First-principles data

compound & space group & case & theory & remark & result \\
\hline
w-AlN:La with La at 16.7% of cation sites & - & Al$_{40}$La$_{8}$N$_{48}$ SQS (one configuration), (0001) film strained biaxially by -3%, homogeneous +P to -P or reverse switching through the layered hexagonal structure & HSE06 on r2SCAN+rVV10 geometries & - & theoretical VBM–CBM gap (at the transition state) 2.22 eV \\
GaF$_{3}$(01$\bar{1}$2) surface at its five-coordinated site & - & reaction Ga* + 3 F* + 2 CH4(g) → Ga vacancy + GaF(CH3)2(g) + 2 HF(g) at a top Ga atom (originally bonded to 5 F), 2.01 nm² supercell & ωB97M-V//r2SCAN+rVV10 & r2SCAN+rVV10 missed its lab check on which materials etch & overall ΔE per removed atom 6.03 eV \\
dissociation of adsorbed CH$_{2}$NH$_{2}$ into adsorbed CH$_{2}$NH and H on the Al/Sc-terminated Al$_{3}$Sc(111) surface & - & - & harmonic transition-state theory on RPBE//rev-vdW-DF2 & - & log10(k$_{1}$/s⁻¹), forward step, T = 200 °C 1.2; log10(k$_{1}$/s⁻¹), forward step, T = 300 °C 3.2; log10(k$_{1}$/s⁻¹), forward step, T = 400 °C 4.6; lg(k$_{rev}$/s⁻¹) at 300 °C, site-normalised, unit coverages -0.8 \\
low-cristobalite SiO$_{2}$(101) with 4.9 single silanol groups per square nanometre & - & reaction Sn-O-H* + Hf(NMe2)4 → Sn-O-Hf(NMe2)3* + HNMe2 (next cycle's ligand exchange; following O-H* + SnCl4 → O-SnCl3* + HCl and then O-SnCl3* + H2O → O-SnCl2(OH)* + HCl and then O-SnCl2(OH)* + H2O → O-SnCl(OH)2* + HCl and then O-SnCl(OH)2* + H2O → O-Sn(OH)3* + HCl; the grafted Sn is bonded to one O and one OH of the surface), 1.63 nm² supercell & rev-vdW-DF2//r2SCAN+rVV10 & not checked against measurements & energy of adsorption before reaction, with negative values for bound states -2.23 eV \\
electron-induced dipolar dissociation of gaseous WOCl$_{3}$ into Cl⁻ and WOCl$_{2}$⁺ & - & - & B2GP-PLYP-D3(BJ)//ωB97X-D3(BJ) & not checked against measurements & thermodynamic threshold (T = 0 K) 8.92 eV \\
the reaction AlCl3F* → AlCl3* + F* on Al-terminated Al3Ta(110) & - & - & harmonic transition-state theory on RPBE//rev-vdW-DF2 & - & log10(k$_{1}$/s⁻¹), forward step, T = 200 °C 10.3; log10(k$_{1}$/s⁻¹), forward step, T = 300 °C 10.8; log10(k$_{1}$/s⁻¹), forward step, T = 400 °C 11.1; lg(k$_{rev}$/s⁻¹) at 300 °C, site-normalised, unit coverages 10.2 \\
rutile TiO2 & - & (100) film at -3% biaxial strain, space group Pnnm, the ideal rutile cell's axes & PBEsol on r2SCAN+rVV10 geometries & not checked against measurements & average titanium Born charge along a 6.39 e; site-averaged b-axis Born effective charge of titanium 5.80 e; average dynamical effective charge of titanium in the c direction 7.63 e; average oxygen Born charge along a -3.20 e; site-averaged b-axis Born effective charge of oxygen -2.90 e; average dynamical effective charge of oxygen in the c direction -3.82 e \\
unsupported 8-cation-layer (101) slab cleaved from ferroelectric o-HfO$_{2}$ (Pca21) & - & polar axis along c, 1 O per surface replaced by 2 F each, per 36 Å² cell & r2SCAN+rVV10 & not checked against measurements; it may have no barrier to the lower form; only metastable & ECN of cation layer 1 from the P+ surface 5.7; ECN of cation layer 2 from the P+ surface 6.4; ECN of cation layer 3 from the P+ surface 6.7; ECN of cation layer 4 from the P+ surface 6.5; ECN of cation layer 5 from the P+ surface 6.4; ECN of cation layer 6 from the P+ surface 6.5 \\
W2N & I41/amd & randomly placed W vacancies, 6.2 per 100 lattice sites, or 9% of the W sites, atoms at rest, averaged over directions & LDA + Kubo-Greenwood on PBEsol geometries & not checked against measurements & residual resistivity ρ$_{0}$ 130 μΩ-cm; ρ$_{res}$/c (c = defect concentration) 21 μΩ cm per % of sites \\
α-Al$_{2}$O$_{3}$ & - & nearest-neighbor F$_{O}$–v$_{O}$ pair, charge 0, spin 1/2, about C1 symmetry, nucleus: Al with 4 O at 1.84 to 1.97 Å and 1 F at 2.07 Å, 2.62 Å from the atom with the most spin & HSE & the isotropic part lacks core polarization & smallest-magnitude principal value of the ²⁷Al hyperfine tensor 686 MHz; aluminum-27 A-tensor principal value ranked second by magnitude 687 MHz; aluminum-27 A-tensor principal value with the largest magnitude 761 MHz \\
perovskite SrTiO3 with 1 Al for Ti and 1 Nb for Ti in 4 formula units & - & lowest arrangement found, stress-free, space group P4/m, pseudocubic axes a ≤ b ≤ c & GGA-PBEsol & the same calculation in r2SCAN+rVV10 missed its lab check; omits the quantum motion that keeps real SrTiO3 non-polar & frequency of the soft mode polarized along a 88 cm^-1; soft phonon frequency for polarization along b 88 cm^-1; soft-mode frequency (E ∥ c) 77 cm^-1; a-axis soft-mode contribution normalized to the a-axis ionic dielectric constant 0.69; soft-mode fraction of the ionic dielectric constant along b 0.69; ratio of the soft-mode dielectric strength to the ionic permittivity along c 0.92 \\
a-InZnO (In:Zn = 1:3) & - & O atom (bonded to 3 In and 1 Zn; 2.96 Å from the defect) at an O vacancy holding one H (charge +1; as H on metal; the missing O was bonded to 2 In and 2 Zn; nearest metals In at 2.1 Å, Zn at 2.2 Å, In at 2.5 Å, Zn at 2.7 Å and Zn at 2.7 Å) & r²SCAN & not checked against measurements; a learned potential made the glass; without the cell's charged background, about 0.2 eV higher per unit of positive charge; with the core hole its sign may differ & O 1s binding energy shift in the initial-state approximation, relative to the O mean in the pristine film 0.69 eV; defect-induced initial-state shift in the O 1s binding energy of the same atom -0.01 eV \\
cubic diamond (C) & - & Mo$_{C}$, spin-polarized, total moment 0 μB at charge state +2 and 1 μB at charge state +1 & HISS & such values missed their lab check & reorganisation energy λ for q = +2, starting at the q = +1 equilibrium geometry 1.12 eV; Huang–Rhys factor for lattice relaxation after the charge-state change +1 → +2, evaluated in charge state +2 26; effective vibrational energy ħΩ of the charge +2 state along the +2/+1 configuration coordinate 42 meV; reorganisation energy λ for q = +1, starting at the q = +2 equilibrium geometry 0.67 eV; Huang–Rhys factor for lattice relaxation after the charge-state change +2 → +1, evaluated in charge state +1 25; effective vibrational energy ħΩ of the charge +1 state along the +2/+1 configuration coordinate 27 meV \\
[Hf(C$_{3}$H$_{6}$NO$_{2}$)(OH)$_{3}$(H$_{2}$O)]⁰(aq) & - & octahedral, singlet, ligand bound by 1 amine N and 1 carboxyl O; ligand, in any protonation state: L-alaninate & B3LYP-D4/C-PCM with 12 explicit outer waters & - & average Hf–O(carboxyl) bond length 2.156 Å; mean length of the Hf–N bonds to the ligand's amine donors 2.387 Å; average Hf–O(hydroxide) bond length 2.027 Å; mean Hf–O(water) bond distance 2.249 Å; hydrogen-bond number N$_{HB}$ (donor: solute, acceptor: outer waters) 5; hydrogen-bond number N$_{HB}$ (donor: outer waters, acceptor: solute) 5 \\
cubic N1 Zr1 & Fm$\bar{3}$m & free-standing 0.66 nm thick (111) film, thickness 5 atomic layers, two Zr-terminated surfaces, T = 300 K, I ∥ [10$\bar{1}$] & r²SCAN & not checked against measurements; magnetic here, unlike the bulk, perhaps spuriously & ballistic conductance per unit width at E − E$_{F}$ = -0.2 eV 4.57 G₀/nm; ballistic conductance per unit width at E − E$_{F}$ = -0.1 eV 5.58 G₀/nm; ballistic conductance per unit width at E − E$_{F}$ = +0.1 eV 3.48 G₀/nm; ballistic conductance per unit width at E − E$_{F}$ = +0.2 eV 3.70 G₀/nm \\
tetragonal Co1 Ta2 & I4/mcm & relaxed using the r2SCAN functional & r2SCAN + Boltzmann transport with a constant mean free path & this method missed its lab check; the bands' parts of the mean Hall coefficient nearly cancel, so unequal scattering could change even its sign & ordinary low-field Hall coefficient R$_{H}$ for B ∥ a at 295 K (negative for electrons) 1.75 ×10⁻¹⁰ m³/C; ordinary weak-field Hall coefficient at 295 K with the field along the c axis (negative for electron-like carriers) -2.22 ×10⁻¹⁰ m³/C; directional mean of the ordinary Hall coefficient for ω$_{cτ}$ ≪ 1 at 295 K (R$_{H}$ < 0 for electrons) 0.428 ×10⁻¹⁰ m³/C \\